Within GGA-PBE, the (100) ε-Ti₂N surface [P4₂/mnm] (5.0 Å film) is found to have a surface energy per unit area of 2.62 J m⁻².
CuAl₂SiN₄ [P6̄m2] was studied in GGA-PBEsol, where its atomic volume equals 10.0 Å³ per atom.
Within r²SCAN+D3(BJ), ThSe2S [Pm] is found to have a compression modulus of 31 GPa.
The (0001) surface of La3Y [P63/mmc] (9.0 Å film) was studied in GGA-PBE, where its average distance from each atom to its closest neighbor equals 3.648 angstrom, its distance between the top and bottom atomic planes of the slab equals 5.926 angstrom and its closest atom–atom distance equals 3.645 angstrom.
ordered Cs₀.₅Rb₀.₅Cl₀.₅Br₀.₅ [P4/mmm] was studied in PBE+D3, where its highest Gamma-point phonon wavenumber of the calculated cell equals 101.2 cm^-1 and its Cs₂ClBr–Rb₂ClBr mixing energy (P4/mmm endmembers as reference) equals 5.837 meV atom⁻¹.
Within GGA-PBEsol, ordered In₀.₆Ga₀.₄P₀.₈As₀.₂ [Imm2] is found to have an atomic volume of 23.7 Å³ per atom.
the (001) B1 MgSe surface (10.9 Å film) was studied in GGA-PBE, where its ionization potential (IP) equals 5.36 eV.
Li4SO3 [P3m1] was studied in GGA-PBEsol, where its atomic volume equals 9.9 Å³ per atom.
Within HSE06@PBE, a nanosheet of zirconium tin sulfide ZrSn₂S₆ [C2/m] (2 layers) is found to have an ionization potential (IP) of 7.21 eV.
A neutral H interstitial in rhombohedral Sb [R-3m] (32-atom cell, from the pure elements) was studied in PBE+D3(BJ) (remark: doubtful: it includes the strain energy of another functional's geometry), where its formation energy E_f equals 1.12 eV.
Within GGA-PBEsol, the neutral Ta vacancy in TaTeF₂ [P4/mmm] (32-atom cell) is found to have an electronic DOS in a window of about ±0.4 eV centered on the Fermi energy of 0.459 states/eV per atom.
chalcopyrite BeSiAs2 [I-42d] was studied in MACE-MPA-0 (machine-learned potential), where its ΔHf equals -0.22 eV per atom.